{"formula": "anatase-phase TiO₂", "case": "(001) epilayer with +0.5% biaxial strain, sp. gr. I41/amd", "xc": "DD-PBE0 on r²SCAN+rVV10 geometries", "remark": "not checked against measurements", "calculated Eg [eV]": 3.44}
{"formula": "Al₃Ni₂", "sg": "P3̄m1, no. 164", "case": "F substituting for Al in an off-center position, Al site, Wyckoff position 2d", "xc": "PBEsol + defect scattering theory", "remark": "not checked against measurements", "orientationally averaged specific residual resistivity (dilute limit) [μΩ cm per at.%]": 25.9}
{"formula": "a free-standing (001) film of 6 cation layers cut from polar orthorhombic (Pca21) ZrO2", "case": "polar axis c, 1×2 cell, with 2 × (OH⁻ added on the positive face and H⁺ added on the negative face), doped with 1 Sr for Zr and 1 O vacancy per 53 Å² cell, dopants in the middle layers", "xc": "PBEsol on r²SCAN+rVV10 geometries", "remark": "not checked against measurements; sensitive to the arrangement of H; its sign can depend on which middle layer the dopants took", "doping-induced shift of the vacuum level at the positive polar face relative to that at the negative polar face [eV]": -1.33}
{"formula": "clean TiN(100)", "case": "reaction RuO4 → RuO3* + O* at a full inhibitor layer of trichloro(propyl)silane (bound by Si(nPr)Cl3 → SiC3H7Cl2* + Cl*; 1.7 per nm²), in-plane cell area 1.78 nm²", "xc": "r²SCAN+rVV10", "remark": "not checked against measurements; its electronic state is in doubt", "energy of the transition state with respect to the separated reactants [eV]": -4.49, "ETS − EIS, with the adsorbed state as initial state (IS) [eV]": 1.78, "change in transition-state energy due to the inhibitor (inhibited − uninhibited, most favorable site on each) [eV]": 2.49, "reaction energy to the adsorbed products, relative to the separated reactants [eV]": -4.96}
{"formula": "(001)-oriented polar orthorhombic Hf₀.₅Zr₀.₅O₂ (space group Pca2_1) between short-circuited (110)-oriented tungsten electrodes", "case": "8 cation planes thick, ordered alloy, bcc W strained to fit the film, abrupt single-domain model, polarization counted from cubic fluorite, with 1/6 O removed for each outermost cation at its top interface, polarized away from the top interface", "xc": "PBEsol on r²SCAN+rVV10 geometries", "remark": "not checked against measurements", "top-contact Schottky barrier for electrons minus that of the stoichiometric contact [eV]": -0.05}
{"formula": "thermally driven atomic layer deposition of ruthenium on its own (0001) surface from consecutive Ru(cod)(CO)₃, O₂ and NH₃ doses", "case": "doses: 10 Pa for 2 s then 100 Pa for 10 s then 100 Pa for 10 s, with 5 s purges, cod: 1,5-cyclooctadiene", "xc": "a mean-field microkinetic model on optB88-vdW//rev-vdW-DF2 (worse than guessing on published processes)", "remark": "this model missed its lab check; the model has no sink for the precursor's carbon, so any that stays limits growth; near this end, deposition starts late, within 200 more cycles; near this end, the cycles swing, perhaps falsely, and their mean is taken", "lower limit of the ALD temperature window (scanned from 50 to 400 °C) [°C]": 350}
{"formula": "amorphous HfSiO₄ network", "case": "reaction Hf-O + NH3 → Hf-NH2 + H-O of one molecule with one Hf-O bond, for a single typical 2.11 Å bond, target Hf 6-fold coordinated by O, leaving O attached to 1 Si and 2 Hf at 92° and 135° to the bond", "xc": "rev-vdW-DF2 on r²SCAN+rVV10 geometries", "remark": "the same calculation in r2SCAN+rVV10 missed its lab check on reaction energies; a learned potential made the glass; other bonds change too; the search is unsure in glasses with a metal; the attacked bond doesn't fully break", "overall reaction energy from the free gas molecule and guest-free glass to the product (negative if downhill) [eV]": 1.37}
{"formula": "third intermediate in the aqueous cleavage of the Si-N bond of Si(NH2)2(OH)-NHSiH3 (a cluster model of silicon nitride) by HF with H3O⁺", "case": "3 further explicit waters, etchant at 1 mol/L, its parts already together, associative path; at this point: adduct", "xc": "ωB97M-V/SMD//B3LYP-D4", "Si–N(leaving group) Wiberg bond index": 0.64, "intrinsic atomic orbital partial charge on the central silicon atom [e]": 1.81, "IAO atomic charge on the departing N atom [e]": -1.17, "Si-F Wiberg bond order (new bond)": 0.50}
{"formula": "reaction Mo(CH2CHCH2)Cp(CO)2* → Mo(cyclo[CCHCHCHCH])(CH2CHCH2)(CO)2* + H* on Mo(110) precovered with 4.6 H per nm²", "case": "slab cell with a surface area of 1.75 nm²", "xc": "harmonic transition-state theory on rev-vdW-DF2", "remark": "this method missed its lab check on clean surfaces' barriers; the barrier may be far too high, as the path may not begin at the reactant's lowest pose; may be too fast, as any rise to the separated fragments isn't counted", "log10 of the reactive sticking probability at 300 °C, assuming no blocking by the layer": 0.0}
{"formula": "anatase TiO₂ co-doped with 1 Zn and 1 W on Ti sites per 8 formula units", "case": "most stable configuration found, cell and ions fully relaxed, P4̄2m symmetry, ideal anatase axes (a ≤ b)", "xc": "GGA-PBEsol", "remark": "not checked against measurements", "unit cell parameter a [Å]": 3.774, "b [Å]": 3.774, "unit cell parameter c [Å]": 9.746, "Vf.u. [Å3]": 34.71}
{"formula": "S substituting for Si at the coincidence interface of Si-terminated CoSi2(111) with two sheets of graphene", "case": "most stable site, one solute atom per 1.10 nm², matched at 3:7 surface cells, rotated by 10.9°, graphene strained by 0.1% and 0.1%", "xc": "r²SCAN+rVV10", "remark": "an idealized interface, with no sites tried inside the graphene", "d_min(S-Co) at the S solute [Å]": 2.20, "d_min(S-Si) at the S solute [Å]": 2.74, "Q_Bader(S solute) [e]": -0.60, "Voronoi volume of the S solute [Å3]": 18.9}
{"formula": "a-SiO₂ (4.1 OH/nm²)", "case": "reaction O-[C3H9Si]* + MoCl5 → O-MoCl4* + [C3H9Si]Cl at a full inhibitor layer of (dimethylamino)trimethylsilane (bound by SiMe3(NMe2) + H* → SiC3H9* + C2H7N; 2.8 per nm²), in-plane cell area 1.45 nm²", "xc": "r²SCAN+rVV10", "remark": "not checked against measurements; one patch of a glass that a learned potential made; the slab has a lower form", "energy of the transition state with respect to the separated reactants [eV]": 1.11, "ETS − EIS, with the adsorbed state as initial state (IS) [eV]": 1.67, "reaction energy to the adsorbed products, relative to the separated reactants [eV]": -0.17, "ΔEr for non-interacting reactants going to non-interacting products [eV]": 0.11}
{"formula": "gas-phase reaction Hf(OEt)4 + H2O → Hf(OH)(OEt)3 + EtOH", "xc": "transition-state theory on PBE0-D3(BJ)", "remark": "not checked against measurements; the saddle lies below the separated products; the reactants first form a complex; the barrier from the reactants' complex may be much higher", "log10(k_obs/s⁻¹) under pseudo-first-order conditions, 100 Pa co-reactant, 200 °C": 2.4, "log10(k_obs/s⁻¹) under pseudo-first-order conditions, 100 Pa co-reactant, 300 °C": 2.2, "log10(k_obs/s⁻¹) under pseudo-first-order conditions, 100 Pa co-reactant, 400 °C": 2.1}
{"formula": "aqueous [TaCl2(OH)3(H2O)]", "case": "octahedral, singlet", "xc": "ωB97M-V/SMD//B3LYP-D4 with no outer waters", "IAO charge on Ta [e]": 1.80, "average Cl ligand charge (IAO) [e]": -0.53, "average IAO charge per hydroxide ligand [e]": -0.31, "IAO charge on the water ligand [e]": 0.20, "net atomic charge of the most positive H from IAO population analysis [e]": 0.448}
{"formula": "scandium-doped wurtzite GaN (25% of cation sites) with dopants only in alternate basal planes", "case": "variable-cell relaxation to zero stress, Ga₃₆Sc₁₂N₄₈ supercell", "xc": "HSE06 hybrid DFT", "a lattice parameter [Å]": 3.270, "c lattice parameter [Å]": 5.223}
{"formula": "wurtzite GaN", "case": "Ni substitutional on Ga, charge -1, spin 1, about C1 symmetry, nucleus: Ga with 4 N at 1.90 to 1.96 Å, 3.15 Å from the atom with the most spin", "xc": "HSE06 hybrid DFT", "remark": "the isotropic part lacks core polarization", "principal value of A(⁶⁹Ga) closest to zero [MHz]": 12.4, "gallium-69 hyperfine parameter along the principal axis of second-strongest coupling [MHz]": 13.0, "principal value of A(⁶⁹Ga) with the greatest magnitude [MHz]": 15.4}
{"formula": "Li–Zn pair (neutral atoms, isolated)", "case": "lowest-energy electronic solution found, vs. two non-interacting atoms", "xc": "scalar-relativistic Hartree-Fock", "remark": "not checked against measurements", "pair potential V(r) at r = 0.07 Å [eV]": 10995.4, "pair potential V(r) at r = 0.1 Å [eV]": 6442.3, "pair potential V(r) at r = 0.125 Å [eV]": 4498.8, "pair potential V(r) at r = 0.15 Å [eV]": 3283.2, "pair potential V(r) at r = 0.2 Å [eV]": 1882.0, "pair potential V(r) at r = 0.25 Å [eV]": 1153.1}
{"formula": "GaInO₄Zn", "sg": "P2/m, no. 10", "case": "Al–O complex (Al_Zn–Oᵢ), Ga and Zn ordered in rows, charge 0, spin 1/2, about C1 symmetry, nucleus: In with 6 O at 2.16 to 2.23 Å, 3.44 Å from the atom with the most spin", "xc": "r²SCAN on HSE06 geometries", "remark": "this charge is never the stable one; the isotropic part lacks core polarization", "¹¹⁵In isotropic hyperfine constant [MHz]": 2.72, "b(¹¹⁵In) (A∥ = a + 2b) [MHz]": 0.37}
{"formula": "hydrogen interstitial (H_i) in amorphous Ga-Zn oxide with Ga:Zn = 1:5", "case": "150-atom supercell, sample 7", "xc": "r2SCAN meta-GGA", "remark": "a learned potential made the glass; not checked against measurements", "mean energy over all O sites relative to the most stable form found, charge +1 [eV]": 0.84, "energy standard deviation across all O sites, charge +1 [eV]": 0.36}
{"formula": "pristine W(110)", "case": "reaction [S]* + Mo(MeCp)(CO)2(NO) → [S]Mo(MeCp)(CO)(NO)* + CO (Mo(MeCp)(CO)2(NO) = dicarbonyl(methylcyclopentadienyl)(nitrosyl)molybdenum) at a full inhibitor layer of butanethiol (bound by BuSH → C4H9* + S* + ½ H2; 2.7 per nm²), A = 1.48 nm², P = 10 Pa", "xc": "transition-state theory on optB88-vdW//r²SCAN+rVV10", "remark": "not checked against measurements; with estimated vibrations", "lg(r_net / s⁻¹) per site, competing pathways excluded, T = 150 °C": -11.4, "lg(r_net / s⁻¹) per site, competing pathways excluded, T = 250 °C": -10.2, "lg(r_net / s⁻¹) per site, competing pathways excluded, T = 350 °C": -9.4}
{"formula": "In-Ga-Zn oxide (amorphous, 5:1:3 metal atomic ratio)", "case": "O atom (bonded to 2 In and 2 Zn; 3.20 Å from the defect) at interstitial H (charge -1; as a hydroxyl; nearest metals Zn at 2.6 Å, In at 2.6 Å, Zn at 3.0 Å, In at 3.0 Å and In at 3.2 Å)", "xc": "HSE06 on r²SCAN geometries", "remark": "such values missed their lab check; a learned potential made the glass; it may ionize in a larger cell; metals trap two of the electrons, and in HSE06 such forms are almost never as stable as charge +1; includes a lasting rearrangement of the glass", "¹⁷O C_Q [MHz]": 1.98}
{"formula": "interfacial Mo in the Rh(111)/SiO₂(0001) coincidence interface (crystalline SiO₂, α-quartz structure, O-terminated)", "case": "lowest-energy site, one solute atom per 0.81 nm², 13:4 surface unit cell match, twist angle 13.9°, SiO₂ strain -1.5% and -1.5%", "xc": "r2SCAN meta-GGA", "remark": "an idealized interface, with no sites tried inside the SiO2", "d_min(Mo-O) at the Mo solute [Å]": 2.02, "d_min(Mo-Rh) at the Mo solute [Å]": 2.64, "Q_Bader(Mo solute) [e]": 1.45, "Hirshfeld magnetic moment of the molybdenum solute [Bohr magnetons]": 0.00, "Voronoi volume of the Mo solute [Å3]": 12.5}
{"formula": "Pca21-phase Hf₀.₅Zr₀.₅O₂ doped with 3.12% La and 3.12% Gd (cation-site basis) and containing 1.56% compensating O vacancies (O-site basis)", "case": "zero external stress, random alloy modelled by one Hf₁₅Zr₁₅LaGdO₆₃ SQS", "xc": "DFT-LDA", "direction-averaged clamped-strain static permittivity": 23.3, "static relative permittivity εr along the long axis a at constant strain": 20.6, "κ along b (static, fixed strain)": 24.7, "low-frequency dielectric constant along [001], the polar axis, at constant strain": 24.6}
{"formula": "BBB* ⟶ B2* + B* at the Si-terminated (011) facet of PtSi (lattice constants b < a < c)", "xc": "rev-vdW-DF2", "remark": "this method missed its lab check; the surface itself rearranges", "activation energy (Ea) relative to the adsorbed reactant state [eV]": 1.15}
{"formula": "Hf(OtBu)4 adsorbed on bare β-Mo2N(001)", "case": "molecular adsorption, coverage 0.69 nm⁻²", "xc": "rev-vdW-DF2", "remark": "the same calculation in r2SCAN+rVV10 missed its lab check; the surface is metastable, as it has a lower form", "adsorption energy, negative when adsorption is favourable [eV]": -3.71}
{"formula": "Ga substituting for one Al atom at a depth of 1.1 Å in Al-terminated Al₃Ti(110)", "xc": "r²SCAN+rVV10 on rescaled rev-vdW-DF2 geometries", "remark": "the same calculation in rev-vdW-DF2 missed its lab check on pure metals", "formation energy of substitutional Ga at the Al site relative to GaH₃(g) − 3/2 H₂(g) and Al(s) [eV]": -1.61, "E_seg (vs. equivalent site 4.0 Å deep, negative when this site is preferred) [eV]": 0.02}
{"formula": "gas-phase reaction Zr(OMe)4 + H2O → Zr(OH)(OMe)3 + MeOH", "xc": "r²SCAN-D4//PBE0-D3(BJ)", "remark": "not checked against measurements", "reaction enthalpy change, ΔH_rxn (298 K) [kJ mol⁻¹]": 10.4}
{"formula": "gaseous SeO2(OH)", "case": "name: hydroxodioxoselenium", "xc": "ωB97M-V//ωB97X-D3(BJ)", "remark": "spin-contaminated", "cation relaxation energy (E_relaxed − E_neutral geometry) [eV]": -0.81}
{"formula": "HfN", "sg": "Fm-3m", "case": "W migration by the vacancy mechanism, on Hf's site, paired with a vacancy of Hf", "xc": "PBEsol on r²SCAN geometries", "remark": "not checked against measurements; activation energies built on it missed their lab check", "barrier to long-range 3D migration [eV]": 4.49, "highest transition-state energy among the impurity hops, referenced to the ground-state impurity–vacancy complex [eV]": 4.49}
{"formula": "a-HfO₂ (6.7 OH/nm²)", "case": "tetrakis(dimethylamido)hafnium adsorbed on a full inhibitor layer of pyrrole (bound by pyrrole + OH* → C4H4N* + H2O; 3.3 per nm²), in-plane cell area 1.19 nm²", "xc": "HSE06-D3(BJ)//r²SCAN+rVV10", "remark": "not checked against measurements; one patch of a glass that a learned potential made", "molecular adsorption energy (negative if bound) [eV]": -1.10}
{"formula": "(111)Si/Si₃N₄ structure", "case": "Si atom (bonded to 4 N at 1.73 to 1.74 Å; 5.5 Å into the amorphous Si3N4 from the interface) in a stack", "xc": "HSE06 ΔSCF", "remark": "atoms' shifts narrowly missed their lab check; one small model of the interface; the frozen core made Si's shifts 12% too large in test molecules; includes this model's interface dipole", "Si 2p core-electron binding energy shift (ΔCEBE), with the average inside the silicon set to zero [eV]": 2.52}
{"formula": "dissociation of adsorbed N₂H₄ into 2 adsorbed NH₂ on Rh(111) at a Cl precoverage of 6.0 nm⁻²", "case": "slab cell with a surface area of 1.01 nm²", "xc": "r²SCAN+rVV10//rev-vdW-DF2", "remark": "the same calculation in rev-vdW-DF2 missed its lab check on clean surfaces' barriers; the barrier may be too low, as DFT didn't follow the whole path; any barrier to entering the layer is left out; the slab's lower magnetic state isn't used", "Ea,app (from the gas-phase reactant) [eV]": -1.07}